First-principles data

- a-HfO2/a-In3GaZn2O8 stack, Hf atom (bonded to 6 O at 2.02 to 2.47 Å and 1 H at 2.33 Å; bonded to the added H; 4.5 Å into the amorphous HfO2 from the interface) at interstitial H (charge +1; 5.6 Å into the amorphous HfO2 from the interface) in a stack: hybrid DFT (HSE06) (remark: one small model of the interface) ground-state intrinsic atomic orbital (IAO) charge on the hafnium atom 1.60 e
- HfO2/SiO2 on Si(110), Hf atom (bonded to 6 O at 1.95 to 2.33 Å; 3.3 Å from the defect's centre; 3.3 Å into the amorphous HfO2 from the SiO2/HfO2 interface nearest the channel's lower face) at an O vacancy (charge 0; 4.8 Å into the amorphous HfO2 from the SiO2/HfO2 interface nearest the channel's upper face) in a stack: hybrid DFT (HSE06) (remark: one small model of the interface) ground-state intrinsic atomic orbital (IAO) charge on the hafnium atom 1.55 e